First-principles data

We ran GGA-PBEsol on the (110) surface of Ru5Si3 (Pbam) and found that its surface energy per unit area is 2.5 J/m². When the (10-10) surface of InZr3N2 (P63/mmc) is calculated with r²SCAN, the surface energy per unit area is 1.6 J/m². We ran an independent-particle absorption spectrum (r2SCAN, shifted to HSE06's gap) on monoclinic Al4Ge2O8(OH)F3 (Pc) (gap: HSE06, wavelength: 589, thickness: 500) and found that its computed absorption onset relative to the band gap is 0.32 eV, its n(589 nm) is 1.66 and its double refraction for 589 nm light is 0.007. We ran r²SCAN on the (11-20) face of rhombohedral Ca4CoO6 (R-3c) (remark: on (11−20), C next to Ca, H to O) and found that its energy barrier for dissociative chemisorption of CH4(g) with the chosen functional is 1.15 eV, its CH4 dissociation barrier relative to the adsorbed molecule at the DFT level used is 1.34 eV and its ETS for CH4 dissociation with this run's functional is 1.15 eV.